First-principles data

Within DFT-PBEsol, the band of the symmetric Ir-N stretch of NH2 bonded to two Ir (2 modes per cell) at the reacting site after the step N2H4 → NH2* + NH2* (N2H4 dissociates at its N-N bond) on bare iridium (111) substrate (lateral cell size 1.0 nm²) (remark: the product may have lower forms) is found to have a mean length of the stretching bonds of 2.068 Å.
Within r2SCAN+rVV10, the band of the C-H stretch of CH3 bonded to N (the lower in wavenumber of 2 such; 2 modes per cell) at the reacting site before the step NMe2* → NMe* + CH3* (earlier: NMe2 is adsorbed alone) on bare molybdenum (110) substrate (lateral cell size 1.1 nm²) is found to have a mean length of the stretching bonds of 1.105 Å and a Cartesian force constant between the bond's two atoms (along the bond) of 25.7 eV/Å².
The band of the Ga-O stretch of O bonded to Ga and W (one mode per cell) at the reacting site before the step O-WF5* + H2O → O-WF4(OH)* + HF (earlier: WF6 binds at O-H and loses F as HF) on amorphous InGaZnO$_4$ surface carrying 6.9 × 10¹⁴ OH/cm² (lateral cell size 1.2 nm²) was studied in r2SCAN+rVV10 (remark: one small patch, and a learned potential made the glass), where its mean length of the stretching bonds equals 1.900 Å and its Cartesian force constant between the bond's two atoms (along the bond) equals 7.2 eV/Å².
The band of the Si-O stretch of OH bonded to Si (mixed with the motion of the slab's own bonds; 2 modes per cell) at the reacting site before the step O-HfCl3* + tBuOH → O-HfCl2(OtBu)* + HCl (earlier: HfCl4 binds at O-H and loses Cl as HCl) on hydroxylated α-cristobalite SiO$_2$(101) (single silanols, 4.9 OH/nm²) (lateral cell size 1.6 nm²) was studied in r2SCAN+rVV10, where its mean length of the stretching bonds equals 1.615 Å, its Cartesian force constant between the bond's two atoms (along the bond) equals 28.7 eV/Å² and its share of the named motion in the band equals 70 %.
Within rev-vdW-DF2, the band of the Ge-H stretch of GeH bonded to three Si (one mode per cell) at the reacting site after the step NH3(g) → NH2* + H* (at neighbouring atoms of two dimers in one row (bare Ge and bare Ge)) on clean Si(001)-(2×1) surface (lateral cell size 2.4 nm²) (remark: the product may have lower forms) is found to have a mean length of the stretching bonds of 1.546 Å.
The band of the Al-N stretch of NH bonded to Al and Hf (mixed with the bend of NH bonded to Al and Hf; twist of NH2 bonded to Al and Hf; one mode per cell) at the reacting site before the step N-H* + N-Hf(NH2)3* → (N)2Hf(NH2)2* + NH3 (earlier: HfCl4 binds at N-H and loses Cl as HCl, then NH3 replaces the grafted group's Cl with NH2, releasing HCl (three times)) on NH$_2$/H-terminated AlN(10$\bar{1}$0) (one NH$_2$ on each surface Al, one H on each surface N) (lateral cell size 0.9 nm²) was studied in rev-vdW-DF2, where its mean length of the stretching bonds equals 1.821 Å.
The band of the symmetric C-H stretch of CH2 bonded to C and N (the lower in wavenumber of 2 such; one mode per cell) at the reacting site after the step Hf(NEtMe)4 → Hf(NEtMe)3* + NEtMe* on bare Ge(100), with buckled dimers (p(2×2)) (1.3 nm² cell) was studied in r2SCAN+rVV10 (remark: the product may have lower forms), where its mean length of the stretching bonds equals 1.103 Å and its Cartesian force constant between the bond's two atoms (along the bond) equals 26.7 eV/Å².
The band of the Mo-O stretch of O bonded to Mo (the higher in wavenumber of 2 such; one mode per cell) at the reacting site after the step O-H* + MoOCl4 → O-MoOCl3* + HCl on hydroxylated monoclinic HfO2(-111), with 2.3 terminal OH and 2.3 bridging OH per nm² (1.3 nm² cell) was studied in DFT-PBEsol (remark: other bonds also changed, which the equation doesn't show; the product may have lower forms), where its mean length of the stretching bonds equals 1.683 Å.
The band of the antisymmetric N-H stretch of weakly hydrogen-bonded NH2 bonded to Hf and Si (one mode per cell) at the reacting site after the step N-H* + HfCl4 → N-HfCl3* + HCl on β-Si3N4(0001) with 6.0 NH2 and 6.0 NH per nm² (1.5 nm² cell) was studied in r2SCAN+rVV10 (remark: the product may have lower forms), where its mean length of the stretching bonds equals 1.013 Å, its Cartesian force constant between the bond's two atoms (along the bond) equals 41.1 eV/Å² and its hydrogen-bond length from H to Cl or N equals 2.49 Å.
The band of the Al-O stretch of OH bonded to two Al (2 modes per cell) at the reacting site after the step O-H* + Si(nPr)Cl3 → O-Si(nPr)Cl2* + HCl on α-Al$_2$O$_3$(0001) (hydroxylated, bridging OH: 15.3 nm⁻²) (lateral cell size 1.4 nm²) was studied in DFT-PBEsol (remark: the product may have lower forms), where its mean length of the stretching bonds equals 1.813 Å.
The band of the Zr-O stretch of OH bonded to Hf and Zr (one mode per cell) at the reacting site after the step O-HfCl3* + H2O → O-HfCl2(OH)* + HCl (earlier: HfCl4 binds at O-H and loses Cl as HCl) on hydroxylated monoclinic ZrO$_2$($\bar{1}$11) (bridging OH density 4.5 nm⁻²) (lateral cell size 1.3 nm²) was studied in rev-vdW-DF2 (remark: the product may have lower forms), where its mean length of the stretching bonds equals 2.194 Å.
Within rev-vdW-DF2, the band of the O-H stretch of OH bonded to three Rh (one mode per cell) at the reacting site after the step H2O → OH* + H* (H2O dissociates at a bond to H) on bare rhodium (111) substrate (lateral cell size 1.0 nm²) (remark: the product may have lower forms) is found to have a mean length of the stretching bonds of 0.975 Å.